1. F-adsorbed Ge(100) (θ = 1.6 F/nm², clean starting surface: p(2×2), buckled dimers), reaction HF(g) → F(surface) + 1/2 H2(g), 1.28 nm^2 surface supercell: RPBE//r2SCAN+rVV10 (remark: r2SCAN+rVV10 missed its lab check on metals) cumulative average reaction energy up to this coverage, starting from zero -0.68 eV
2. reconstructed clean β-Si3N4(0001) surface after replacement of 1.3 N atoms per nm² with 3 F each, reaction N(surface) + 3 HF(g) → 3 F(surface) + NH3(g), 1.50 nm^2 surface supercell: HSE06//r2SCAN+rVV10 (remark: not checked against measurements; a rebuilt layer, which a real surface needn't reach; its edge-sharing tetrahedra may be unusually reactive) cumulative average reaction energy up to this coverage, starting from zero -8.61 eV, mean ΔE_rxn from 0.7 nm⁻² up to this coverage -9.25 eV
3. Br/RuAl(110) with 16.0 Br atoms nm⁻² adsorbed on the originally clean surface, reaction HBr(g) → Br(surface) + 1/2 H2(g), 1.00 nm^2 surface supercell: r2SCAN+rVV10 (remark: this method missed its lab check; a rebuilt layer, which a real surface needn't reach; r2SCAN+rVV10's magnetism here may be an artefact) cumulative average reaction energy up to this coverage, starting from zero -0.98 eV
4. hydroxylated monoclinic HfO2(001) with a bridging OH coverage of 7.6 per nm², in which 0.9 OH per nm² have been replaced by F, reaction OH(surface) + 1/2 F2(g) → F(surface) + 1/2 O2(g) + 1/2 H2(g), 1.05 nm^2 surface supercell: r2SCAN+rVV10 (remark: not checked against measurements) cumulative average reaction energy up to this coverage, starting from zero -0.79 eV
5. Pt(111) slab, initially bare, with Cl surface coverage of 7.5 atoms per square nanometre, reaction Cl(g) → Cl(surface), 0.80 nm^2 surface supercell: r2SCAN+rVV10 (remark: this method missed its lab check; r2SCAN+rVV10's magnetism here may be an artefact) cumulative average reaction energy up to this coverage, starting from zero -2.81 eV
6. 4H-SiC(0001), with one H on each top Si atom, after adsorbing 3.1 HCl per nm², reaction HCl(g) → HCl(surface, split or whole), 0.98 nm² cell: RPBE//r2SCAN+rVV10 (remark: r2SCAN+rVV10 missed its lab check on metals; a rebuilt layer, which a real surface needn't reach; on the hexagonally stacked one of this polytype's two terraces) cumulative average reaction energy up to this coverage, starting from zero -0.11 eV, mean ΔE_rxn from 2.0 nm⁻² up to this coverage -0.09 eV
7. H/InP(110) with 16.3 H atoms nm⁻² adsorbed on the originally clean surface, reaction H(g) → H(surface), 1.47 nm^2 surface supercell: r2SCAN+rVV10 (remark: this method missed its lab check on metals; a rebuilt layer, which a real surface needn't reach) cumulative average reaction energy up to this coverage, starting from zero -2.33 eV
8. initially bare Cu(111), after adsorbing 13.7 S per nm², reaction 1/2 S2(g) → S(surface), 0.66 nm² cell: rev-vdW-DF2//r2SCAN+rVV10 (remark: r2SCAN+rVV10 missed its lab check; a rebuilt layer, which a real surface needn't reach) cumulative average reaction energy up to this coverage, starting from zero -1.49 eV, mean ΔE_rxn from 9.1 nm⁻² up to this coverage -1.16 eV